{"compound": "Sr₂BiSbO₆", "space_group": "C2/m", "system": "free carriers (electrons)", "method": "HSE06 + SOC", "absolute Seebeck coefficient S(T = 600 K) at doping level N = 1e+18 cm⁻³ [μV/K]": -553, "absolute Seebeck coefficient S(T = 600 K) at doping level N = 1e+19 cm⁻³ [μV/K]": -359, "absolute Seebeck coefficient S(T = 600 K) at doping level N = 1e+20 cm⁻³ [μV/K]": -189, "absolute Seebeck coefficient S(T = 600 K) at doping level N = 1e+21 cm⁻³ [μV/K]": -87}
{"compound": "CaMg₂SbAs", "space_group": "P3m1", "system": "holes in the valence band", "method": "HSE06 + SOC", "absolute Seebeck coefficient S(T = 600 K) at doping level N = 1e+18 cm⁻³ [μV/K]": 524, "absolute Seebeck coefficient S(T = 600 K) at doping level N = 1e+19 cm⁻³ [μV/K]": 330, "absolute Seebeck coefficient S(T = 600 K) at doping level N = 1e+20 cm⁻³ [μV/K]": 160, "absolute Seebeck coefficient S(T = 600 K) at doping level N = 1e+21 cm⁻³ [μV/K]": 51}
{"compound": "SmPdAs", "space_group": "P6₃mc", "system": "free carriers (electrons)", "method": "r²SCAN + SOC", "remark": "The undoped crystal's own electrons and holes change the coefficient by 10 μV/K or more up to 10²¹ per cm³ at 300 K, up to 10²¹ at 600 K and up to 10²¹ at 900 K, and the second set's often at heavier doping and lower temperature too. Those values hang on the overlap, and on giving electrons and holes the same relaxation time. r2SCAN can close a real gap. In the DFT code and without spin-orbit coupling, HSE06 gives these bands no gap", "absolute Seebeck coefficient S(T = 600 K) at doping level N = 1e+18 cm⁻³ [μV/K]": -12, "absolute Seebeck coefficient S(T = 600 K) at doping level N = 1e+19 cm⁻³ [μV/K]": -13, "absolute Seebeck coefficient S(T = 600 K) at doping level N = 1e+20 cm⁻³ [μV/K]": -18, "absolute Seebeck coefficient S(T = 600 K) at doping level N = 1e+21 cm⁻³ [μV/K]": -54}
{"compound": "Na5ReO6", "space_group": "C2/m", "system": "electrons", "method": "r²SCAN + SOC", "absolute Seebeck coefficient S(T = 600 K) at doping level N = 1e+18 cm⁻³ [μV/K]": -758, "absolute Seebeck coefficient S(T = 600 K) at doping level N = 1e+19 cm⁻³ [μV/K]": -560, "absolute Seebeck coefficient S(T = 600 K) at doping level N = 1e+20 cm⁻³ [μV/K]": -362, "absolute Seebeck coefficient S(T = 600 K) at doping level N = 1e+21 cm⁻³ [μV/K]": -170}
{"compound": "Pb₂CdO₂Cl₂", "space_group": "C2/m", "system": "holes in the valence band", "method": "r²SCAN + SOC", "absolute Seebeck coefficient S(T = 600 K) at doping level N = 1e+18 cm⁻³ [μV/K]": 661, "absolute Seebeck coefficient S(T = 600 K) at doping level N = 1e+19 cm⁻³ [μV/K]": 464, "absolute Seebeck coefficient S(T = 600 K) at doping level N = 1e+20 cm⁻³ [μV/K]": 273, "absolute Seebeck coefficient S(T = 600 K) at doping level N = 1e+21 cm⁻³ [μV/K]": 122}
{"compound": "Rb2ZrF6", "space_group": "P-3m1", "system": "holes", "method": "HSE06 + SOC", "remark": "The holes are so heavy that they may hop rather than move in bands, which the calculation assumes", "absolute Seebeck coefficient S(T = 600 K) at doping level N = 1e+18 cm⁻³ [μV/K]": 914, "absolute Seebeck coefficient S(T = 600 K) at doping level N = 1e+19 cm⁻³ [μV/K]": 716, "absolute Seebeck coefficient S(T = 600 K) at doping level N = 1e+20 cm⁻³ [μV/K]": 518, "absolute Seebeck coefficient S(T = 600 K) at doping level N = 1e+21 cm⁻³ [μV/K]": 320}
{"compound": "ordered Hg₀.₂Cd₀.₈Se", "space_group": "R3m", "system": "holes in the valence band", "method": "r²SCAN + SOC", "remark": "The undoped crystal's own electrons and holes change the coefficient by 10 μV/K or more up to 10¹⁸ per cm³ at 600 K and up to 10¹⁹ at 900 K, and the second set's often at heavier doping and lower temperature too. Those values, of which some even have their sign reversed, hang on the gap, and on giving electrons and holes the same relaxation time. r2SCAN usually makes a gap too narrow. HSE06 gives these bands a gap of 0.86 eV", "absolute Seebeck coefficient S(T = 600 K) at doping level N = 1e+18 cm⁻³ [μV/K]": 320, "absolute Seebeck coefficient S(T = 600 K) at doping level N = 1e+19 cm⁻³ [μV/K]": 358, "absolute Seebeck coefficient S(T = 600 K) at doping level N = 1e+20 cm⁻³ [μV/K]": 185, "absolute Seebeck coefficient S(T = 600 K) at doping level N = 1e+21 cm⁻³ [μV/K]": 78}
{"compound": "SiO₂", "space_group": "P2₁/c", "system": "free carriers (electrons)", "method": "r²SCAN + SOC", "absolute Seebeck coefficient S(T = 600 K) at doping level N = 1e+18 cm⁻³ [μV/K]": -503, "absolute Seebeck coefficient S(T = 600 K) at doping level N = 1e+19 cm⁻³ [μV/K]": -307, "absolute Seebeck coefficient S(T = 600 K) at doping level N = 1e+20 cm⁻³ [μV/K]": -131}
{"compound": "melilite-type Ba₂ZnGe₂OS₆", "system": "holes in the valence band", "method": "r²SCAN + SOC", "absolute Seebeck coefficient S(T = 600 K) at doping level N = 1e+18 cm⁻³ [μV/K]": 772, "absolute Seebeck coefficient S(T = 600 K) at doping level N = 1e+19 cm⁻³ [μV/K]": 573, "absolute Seebeck coefficient S(T = 600 K) at doping level N = 1e+20 cm⁻³ [μV/K]": 375, "absolute Seebeck coefficient S(T = 600 K) at doping level N = 1e+21 cm⁻³ [μV/K]": 175}
{"compound": "ZnC₂O₄N₄H₆", "space_group": "Pc", "system": "holes in the valence band", "method": "r²SCAN + SOC", "absolute Seebeck coefficient S(T = 600 K) at doping level N = 1e+18 cm⁻³ [μV/K]": 786, "absolute Seebeck coefficient S(T = 600 K) at doping level N = 1e+19 cm⁻³ [μV/K]": 588, "absolute Seebeck coefficient S(T = 600 K) at doping level N = 1e+20 cm⁻³ [μV/K]": 390, "absolute Seebeck coefficient S(T = 600 K) at doping level N = 1e+21 cm⁻³ [μV/K]": 197}
{"compound": "Al₂(PO₄)(OH)₃", "space_group": "C2/m", "system": "holes in the valence band", "method": "HSE06 + SOC", "absolute Seebeck coefficient S(T = 600 K) at doping level N = 1e+18 cm⁻³ [μV/K]": 782, "absolute Seebeck coefficient S(T = 600 K) at doping level N = 1e+19 cm⁻³ [μV/K]": 584, "absolute Seebeck coefficient S(T = 600 K) at doping level N = 1e+20 cm⁻³ [μV/K]": 386, "absolute Seebeck coefficient S(T = 600 K) at doping level N = 1e+21 cm⁻³ [μV/K]": 190}
{"compound": "NbRhSi", "space_group": "Pnma", "system": "holes in the valence band", "method": "r²SCAN + SOC", "remark": "The undoped crystal's own electrons and holes change the coefficient by 10 μV/K or more up to 10²¹ per cm³ at 300 K, up to 10²¹ at 600 K and up to 10²¹ at 900 K, and the second set's often at heavier doping and lower temperature too. Those values hang on the overlap, and on giving electrons and holes the same relaxation time. HSE06 gives these bands no gap", "absolute Seebeck coefficient S(T = 600 K) at doping level N = 1e+18 cm⁻³ [μV/K]": 10, "absolute Seebeck coefficient S(T = 600 K) at doping level N = 1e+19 cm⁻³ [μV/K]": 10, "absolute Seebeck coefficient S(T = 600 K) at doping level N = 1e+20 cm⁻³ [μV/K]": 11, "absolute Seebeck coefficient S(T = 600 K) at doping level N = 1e+21 cm⁻³ [μV/K]": 16}
{"compound": "Sr₅Ge₂N₆", "space_group": "C2/c", "system": "free carriers (electrons)", "method": "r²SCAN + SOC", "absolute Seebeck coefficient S(T = 600 K) at doping level N = 1e+18 cm⁻³ [μV/K]": -432, "absolute Seebeck coefficient S(T = 600 K) at doping level N = 1e+19 cm⁻³ [μV/K]": -239, "absolute Seebeck coefficient S(T = 600 K) at doping level N = 1e+20 cm⁻³ [μV/K]": -84}
{"compound": "Sr₄Bi₂O", "space_group": "P2₁/m", "system": "free carriers (electrons)", "method": "r²SCAN + SOC", "remark": "The undoped crystal's own electrons and holes change the coefficient by 10 μV/K or more up to 10¹⁸ per cm³ at 600 K and up to 10¹⁹ at 900 K, and the second set's often at heavier doping and lower temperature too. Those values hang on the gap, and on giving electrons and holes the same relaxation time. r2SCAN usually makes a gap too narrow. HSE06 gives these bands a gap of 0.14 eV", "absolute Seebeck coefficient S(T = 600 K) at doping level N = 1e+18 cm⁻³ [μV/K]": -170, "absolute Seebeck coefficient S(T = 600 K) at doping level N = 1e+19 cm⁻³ [μV/K]": -144, "absolute Seebeck coefficient S(T = 600 K) at doping level N = 1e+20 cm⁻³ [μV/K]": -73}
{"compound": "UH₁₂C₈O₆", "space_group": "P1̄", "system": "free carriers (electrons)", "method": "HSE06 + SOC", "remark": "The electrons are so heavy that they may hop rather than move in bands, which the calculation assumes", "absolute Seebeck coefficient S(T = 600 K) at doping level N = 1e+18 cm⁻³ [μV/K]": -796, "absolute Seebeck coefficient S(T = 600 K) at doping level N = 1e+19 cm⁻³ [μV/K]": -598, "absolute Seebeck coefficient S(T = 600 K) at doping level N = 1e+20 cm⁻³ [μV/K]": -399, "absolute Seebeck coefficient S(T = 600 K) at doping level N = 1e+21 cm⁻³ [μV/K]": -195}
{"compound": "ZrRhP", "space_group": "Pnma", "system": "holes in the valence band", "method": "HSE06 + SOC", "absolute Seebeck coefficient S(T = 600 K) at doping level N = 1e+18 cm⁻³ [μV/K]": 0, "absolute Seebeck coefficient S(T = 600 K) at doping level N = 1e+19 cm⁻³ [μV/K]": 3, "absolute Seebeck coefficient S(T = 600 K) at doping level N = 1e+20 cm⁻³ [μV/K]": 32, "absolute Seebeck coefficient S(T = 600 K) at doping level N = 1e+21 cm⁻³ [μV/K]": 81}
{"compound": "SrAgAsO₄", "space_group": "Cmcm", "system": "free carriers (electrons)", "method": "r²SCAN + SOC", "absolute Seebeck coefficient S(T = 600 K) at doping level N = 1e+18 cm⁻³ [μV/K]": -462, "absolute Seebeck coefficient S(T = 600 K) at doping level N = 1e+19 cm⁻³ [μV/K]": -268, "absolute Seebeck coefficient S(T = 600 K) at doping level N = 1e+20 cm⁻³ [μV/K]": -103}
{"compound": "Ba₅Sn₃", "space_group": "I4/mcm", "system": "holes in the valence band", "method": "HSE06 + SOC", "absolute Seebeck coefficient S(T = 600 K) at doping level N = 1e+18 cm⁻³ [μV/K]": 42, "absolute Seebeck coefficient S(T = 600 K) at doping level N = 1e+19 cm⁻³ [μV/K]": 45, "absolute Seebeck coefficient S(T = 600 K) at doping level N = 1e+20 cm⁻³ [μV/K]": 67, "absolute Seebeck coefficient S(T = 600 K) at doping level N = 1e+21 cm⁻³ [μV/K]": 20}
{"compound": "rhombohedral pyrochlore La₃Zn₂Sb₃O₁₄", "system": "free carriers (electrons)", "method": "r²SCAN + SOC", "absolute Seebeck coefficient S(T = 600 K) at doping level N = 1e+18 cm⁻³ [μV/K]": -461, "absolute Seebeck coefficient S(T = 600 K) at doping level N = 1e+19 cm⁻³ [μV/K]": -267, "absolute Seebeck coefficient S(T = 600 K) at doping level N = 1e+20 cm⁻³ [μV/K]": -102}
{"compound": "Ca₄SbPO", "space_group": "I4mm", "system": "free carriers (electrons)", "method": "r²SCAN + SOC", "absolute Seebeck coefficient S(T = 600 K) at doping level N = 1e+18 cm⁻³ [μV/K]": -459, "absolute Seebeck coefficient S(T = 600 K) at doping level N = 1e+19 cm⁻³ [μV/K]": -265, "absolute Seebeck coefficient S(T = 600 K) at doping level N = 1e+20 cm⁻³ [μV/K]": -107}
{"compound": "palmierite-type Ba3Nb2O8", "space_group": "R-3m", "system": "electrons", "method": "r²SCAN + SOC", "absolute Seebeck coefficient S(T = 600 K) at doping level N = 1e+18 cm⁻³ [μV/K]": -670, "absolute Seebeck coefficient S(T = 600 K) at doping level N = 1e+19 cm⁻³ [μV/K]": -474, "absolute Seebeck coefficient S(T = 600 K) at doping level N = 1e+20 cm⁻³ [μV/K]": -299, "absolute Seebeck coefficient S(T = 600 K) at doping level N = 1e+21 cm⁻³ [μV/K]": -155}
{"compound": "BaIrP", "space_group": "P2₁3", "system": "free carriers (electrons)", "method": "HSE06 + SOC", "absolute Seebeck coefficient S(T = 600 K) at doping level N = 1e+18 cm⁻³ [μV/K]": 9, "absolute Seebeck coefficient S(T = 600 K) at doping level N = 1e+19 cm⁻³ [μV/K]": 9, "absolute Seebeck coefficient S(T = 600 K) at doping level N = 1e+20 cm⁻³ [μV/K]": 9, "absolute Seebeck coefficient S(T = 600 K) at doping level N = 1e+21 cm⁻³ [μV/K]": 4}
{"compound": "BaAu₂SnS₄", "space_group": "I222", "system": "holes in the valence band", "method": "r²SCAN + SOC", "remark": "The undoped crystal's own electrons and holes change the coefficient by 10 μV/K or more up to 10¹⁸ per cm³ at 900 K, and the second set's often at heavier doping and lower temperature too. Those values hang on the gap, and on giving electrons and holes the same relaxation time. r2SCAN usually makes a gap too narrow. HSE06 gives these bands a gap of 1.46 eV", "absolute Seebeck coefficient S(T = 600 K) at doping level N = 1e+18 cm⁻³ [μV/K]": 534, "absolute Seebeck coefficient S(T = 600 K) at doping level N = 1e+19 cm⁻³ [μV/K]": 338, "absolute Seebeck coefficient S(T = 600 K) at doping level N = 1e+20 cm⁻³ [μV/K]": 154, "absolute Seebeck coefficient S(T = 600 K) at doping level N = 1e+21 cm⁻³ [μV/K]": 37}
{"compound": "ZnIn₂TeS₃", "space_group": "P1", "system": "free carriers (electrons)", "method": "HSE06 + SOC", "absolute Seebeck coefficient S(T = 600 K) at doping level N = 1e+18 cm⁻³ [μV/K]": -381, "absolute Seebeck coefficient S(T = 600 K) at doping level N = 1e+19 cm⁻³ [μV/K]": -193, "absolute Seebeck coefficient S(T = 600 K) at doping level N = 1e+20 cm⁻³ [μV/K]": -65}